## AlAu6Ba2Zn (space group R-3m)
DFT-r2SCAN results
ε″ (interband, 0.5 eV): 37
ε″ (interband, 0.75 eV): 37
ε″ (interband, 1 eV): 34
ε″ (interband, 1.25 eV): 29
ε″ (interband, 1.5 eV): 20
ε″ (interband, 2 eV): 14

## MgZrIrPd (space group F-43m)
DFT-r2SCAN results
ε″ (interband, 0.5 eV): 48
ε″ (interband, 0.75 eV): 46
ε″ (interband, 1 eV): 38
ε″ (interband, 1.25 eV): 28
ε″ (interband, 1.5 eV): 13
ε″ (interband, 2 eV): 9.1

## PtSr (space group Cmcm)
DFT-r2SCAN results
ε″ (interband, 0.5 eV): 28
ε″ (interband, 0.75 eV): 21
ε″ (interband, 1 eV): 17
ε″ (interband, 1.25 eV): 19
ε″ (interband, 1.5 eV): 18
ε″ (interband, 2 eV): 12

## Al4Co2Mn (space group R-3m)
DFT-r2SCAN results
ε″ (interband, 0.5 eV): 25
ε″ (interband, 0.75 eV): 27
ε″ (interband, 1 eV): 23
ε″ (interband, 1.25 eV): 29
ε″ (interband, 1.5 eV): 23
ε″ (interband, 2 eV): 16

## Ca3Zn8Ga (space group R3m)
DFT-r2SCAN results
ε″ (interband, 3 eV): 5.5
ε″ (interband, 5 eV): 3.7

## NbRhSb (space group F-43m)
DFT-r2SCAN results
ε″ (interband, 0.5 eV): 34
ε″ (interband, 0.75 eV): 21
ε″ (interband, 1 eV): 9.5
ε″ (interband, 1.25 eV): 9.1
ε″ (interband, 1.5 eV): 6.1
ε″ (interband, 2 eV): 5.6

## Ru4ZnZr3 (space group R-3m)
DFT-r2SCAN results
ε″ (interband, 0.5 eV): 74
ε″ (interband, 0.75 eV): 54
ε″ (interband, 1 eV): 25
ε″ (interband, 1.25 eV): 23
ε″ (interband, 1.5 eV): 19
ε″ (interband, 2 eV): 20

## Cu5Pd2Rh (space group I4/mmm)
DFT-r2SCAN results
ε″ (interband, 3 eV): 11
ε″ (interband, 5 eV): 5.2

## La3Ir2CuIn3 (space group P-62m)
DFT-r2SCAN results
ε″ (interband, 3 eV): 15
ε″ (interband, 5 eV): 7.7

## AsCa2Pd2 (space group Immm)
DFT-r2SCAN results
ε″ (interband, 3 eV): 7.8
ε″ (interband, 5 eV): 6.2

## CaSi6Sr9 (space group I4/m)
DFT-r2SCAN results
ε″ (interband, 3 eV): 11
ε″ (interband, 5 eV): 5.1

## In3TaTi4 (space group I4/mmm)
DFT-r2SCAN results
ε″ (interband, 3 eV): 15
ε″ (interband, 5 eV): 9.7

## Ni7Ta2 (space group C2/m)
DFT-r2SCAN results
ε″ (interband, 0.5 eV): 111
ε″ (interband, 0.75 eV): 79
ε″ (interband, 1 eV): 57
ε″ (interband, 1.25 eV): 45
ε″ (interband, 1.5 eV): 38
ε″ (interband, 2 eV): 26

## Ba3Pt2Sn4 (space group C2/m)
DFT-r2SCAN results
ε″ (interband, 0.5 eV): 25
ε″ (interband, 0.75 eV): 22
ε″ (interband, 1 eV): 15
ε″ (interband, 1.25 eV): 16
ε″ (interband, 1.5 eV): 18
ε″ (interband, 2 eV): 9.0

## B2Ni7Y3 (space group P6_3/mmc)
DFT-r2SCAN results
ε″ (interband, 3 eV): 13
ε″ (interband, 5 eV): 6.9

## CrFe8 (space group I4/mmm)
DFT-r2SCAN results
ε″ (interband, 3 eV): 16
ε″ (interband, 5 eV): 6.6

## MgAg5 (space group Cmmm)
DFT-r2SCAN results
ε″ (interband, 0.5 eV): 56
ε″ (interband, 0.75 eV): 15
ε″ (interband, 1 eV): 6.5
ε″ (interband, 1.25 eV): 3.9
ε″ (interband, 1.5 eV): 2.4
ε″ (interband, 2 eV): 1.1

## B2Co2Y (space group I4/mmm)
DFT-r2SCAN results
ε″ (interband, 0.5 eV): 19
ε″ (interband, 0.75 eV): 20
ε″ (interband, 1 eV): 30
ε″ (interband, 1.25 eV): 24
ε″ (interband, 1.5 eV): 17
ε″ (interband, 2 eV): 16

## Au3La2PtZn4 (space group P-4m2)
DFT-r2SCAN results
ε″ (interband, 0.5 eV): 103
ε″ (interband, 0.75 eV): 62
ε″ (interband, 1 eV): 43
ε″ (interband, 1.25 eV): 28
ε″ (interband, 1.5 eV): 22
ε″ (interband, 2 eV): 13

## Sc2PdAl3 (space group P63/mmc)
DFT-r2SCAN results
ε″ (interband, 0.5 eV): 71
ε″ (interband, 0.75 eV): 55
ε″ (interband, 1 eV): 31
ε″ (interband, 1.25 eV): 25
ε″ (interband, 1.5 eV): 24
ε″ (interband, 2 eV): 18

## Sc6Pd5Ga (space group Cmmm)
DFT-r2SCAN results
ε″ (interband, 3 eV): 6.0
ε″ (interband, 5 eV): 14

## Ca4Pt3 (space group R-3m)
DFT-r2SCAN results
ε″ (interband, 0.5 eV): 34
ε″ (interband, 0.75 eV): 43
ε″ (interband, 1 eV): 35
ε″ (interband, 1.25 eV): 20
ε″ (interband, 1.5 eV): 14
ε″ (interband, 2 eV): 17

## NiSb3Zr5 (space group P6_3/mcm)
DFT-r2SCAN results
ε″ (interband, 0.5 eV): 55
ε″ (interband, 0.75 eV): 41
ε″ (interband, 1 eV): 31
ε″ (interband, 1.25 eV): 25
ε″ (interband, 1.5 eV): 20
ε″ (interband, 2 eV): 19

## BaMg4AgZn2 (space group R-3m)
DFT-r2SCAN results
ε″ (interband, 3 eV): 7.6
ε″ (interband, 5 eV): 1.8